Computed values

We ran hybrid DFT (HSE06) on the Y-Ag-Al compound Y₃Ag₂Al in #164 and found that its computed energy band gap is 0.00 eV. We ran DFT (r2SCAN) on Cd₂SeTe in #129 and found that its average DOS within approximately ±0.2 eV of the Fermi level is 0.210 states/eV per atom. When the Ca-Pt-Ag compound Ca₆PtAg in #38 is calculated with DFT (r2SCAN), the lattice parameter a is 9.562 angstrom, the lattice parameter b is 4.168 angstrom, the unit-cell parameter c is 13.02 angstrom, the D_calc is 3.478 g/cm³, the mean nearest-neighbor separation is 3.056 angstrom and the minimum first-shell coordination distance d_min of Ag is 3.127 angstrom. When CsNaMg₂Sb₂ (cesium sodium magnesium antimonide) in #99 is calculated with DFT (r2SCAN), the average κL at 300 K is 1.528 W/mK, the lattice thermal conductivity κ⊥ (normal to c) at 300 K is 2.080 W/mK, the lattice thermal conductivity κL along c at 300 K is 0.424 W/mK and the mean κ_lat of the monoisotopic crystal at T = 300 K is 1.544 W/mK. When LaCuO₂ (lanthanum copper oxide) in #194 (+0.5% (0001) biaxial strain) is calculated with DFT (r2SCAN), the lattice parameter a is 3.863 angstrom, the unit-cell parameter c is 11.26 angstrom, the D_calc is 5.351 g/cm³, the mean nearest-neighbor separation is 1.965 angstrom, the minimum first-shell coordination distance d_min of O is 1.803 angstrom and the maximum distance from O to its first-shell neighbors is 1.803 angstrom. We ran PBEsol+SOC on Co₃V₂O₈ (cobalt vanadium oxide) in #2 and found that its net spin moment is 0.69 μ_B/atom. We ran hybrid DFT (HSE06) on NaLaVO4 in P4/nmm (-2.25% uniaxial strain along [001]) (remark: not the ground state) and found that its volume is 12.7 Å³/atom. When Y₂ScInN₄ (yttrium scandium indium nitride) in #123 (+3% (001) biaxial strain) is calculated with r²SCAN+D3(BJ), the ΔE vs. the undeformed cell is 25.49 meV/atom and the direction-averaged in-plane stress σip (positive for tension) is 9.444 GPa. We ran hybrid DFT (HSE06) on LaLuIr₄B₄N₂ in #65 and found that its polycrystalline transverse sound velocity is 2.840 km s⁻¹ and its Debye temperature derived from elastic moduli is 409.9 K. We ran DFT (r2SCAN) on the Ca-Zr-Pt compound CaZr₂Pt₂ in #139 and found that its volume is 23.1 Å³/atom. We ran DD-RSH-CAM on TlInMo₂O₈ (thallium indium molybdenum oxide) in #164 and found that its computed min. direct gap is 7.511 eV. When Ba₄PbO₅ (barium lead oxide) in #79 is calculated with DFT (r2SCAN), the electron effective mass m* is 0.71 m_e. We ran DFT (r2SCAN) on TiV₃C₄ (titanium vanadium carbide) in #25 and found that its lattice parameter a is 3.211 angstrom, its lattice parameter b is 6.432 angstrom, its unit-cell parameter c is 4.540 angstrom, its D_calc is 4.404 g/cm³ and its mean nearest-neighbor separation is 1.943 angstrom. We ran DFT-PBEsol on CsAg₂YCl₆ (cesium silver yttrium chloride) in #148 and found that its compression modulus is 14 GPa. We ran RPA@r²SCAN on BaAl₂S₄ (barium aluminum sulfide) in #97 and found that its ΔEf is -1.86 eV per atom. When TlSb₂O₄Br in #123 is calculated with hybrid DFT (HSE06), the ΔEf is -1.00 eV per atom. We ran r²SCAN+SOC on the Pd-Zn compound PdZn₃ in #63 and found that its average DOS within approximately ±0.2 eV of the Fermi level is 0.281 states/eV per atom. When In₂AlGaB₂N₆ in #1 is calculated with DFT-PBEsol, the ε(0) is 11.9. We ran CAM-B3LYP on LiFe₂IO₆ in #146 and found that its lowest ω_opt(Γ) (< 0 if imaginary) is -65.21 cm-1. When SrAg₂Se₂ (strontium silver selenide) in #164 is calculated with hybrid DFT (HSE06) (remark: without LO-TO splitting), the highest optical phonon frequency at Γ is 160 cm-1. When Sr₂Sc₂O₅ (strontium scandium oxide) in #123 is calculated with hybrid DFT (HSE06), the computed min. direct gap is 3.489 eV. When the Gd-Ru compound GdRu₂ in #227 is calculated with hybrid DFT (HSE06) (remark: not the ground state), the computed energy band gap is 0.00 eV. We ran DFT-PBEsol on MgZn₄Te₂Se₃ in #1 and found that its computed energy band gap is 1.34 eV. We ran DFT (r2SCAN) on cubic Mn₂RuSn in #216 and found that its volume is 15.7 Å³/atom. When the Zr-Pd-In compound ZrPd₂In in #194 is calculated with PET-OMAD-S (machine-learned potential), the lowest ω_opt(Γ) (< 0 if imaginary) is 59.24 cm-1. When the Mo-Ru compound MoRu₇ in #187 is calculated with r²SCAN+D3(BJ), the computed energy band gap is 0.00 eV. We ran GW (G₀W₀@PBE) on BaAu2P4 in Fddd (remark: doubtful: the k-points may have missed a band edge, or a crossing of bands) and found that its computed energy band gap is 0.69 eV. We ran PET-OMAD-S (machine-learned potential) on AgGaSe₂ (silver gallium selenide) in #115 and found that its total energy with respect to the I-42d structure is 30.03 meV/atom. When SrNiSn₂Ge (strontium nickel tin germanide) in #107 is calculated with MACE-MPA-0 (machine-learned potential), the elastic constant C44 is 24.74 GPa, the νH is 0.313, the polycrystalline longitudinal elastic wave velocity vl is 3.756 km s⁻¹, the polycrystalline transverse sound velocity is 1.959 km s⁻¹ and the Debye temperature derived from elastic moduli is 228.0 K. When cristobalite-type BAsO4 in I-4 is calculated with DFT (r2SCAN) (remark: without LO-TO splitting), the highest optical phonon frequency at Γ is 983 cm-1. We ran DFT-PBEsol on chalcopyrite MgSnP₂ (+1.2% axial strain in the [110] direction) (remark: without LO-TO splitting) and found that its highest optical phonon frequency at Γ is 356 cm-1. We ran SevenNet-l3i5 (machine-learned potential) on the Ti-Os-Al compound TiOsAl₂ in #216 and found that its elastic constant C11 is 147.3 GPa, its elastic constant C12 is 212.6 GPa and its elastic constant C44 is 81.68 GPa.